Computed values

Formula & Symmetry & Method & Superconducting temperature at other mu star (0.10) [K] & Superconducting temperature at other mu star (0.16) [K] \\
\hline
tetragonal LaAl4 & I4/mmm & DFT (r2SCAN) & 2.3 & 0.75 \\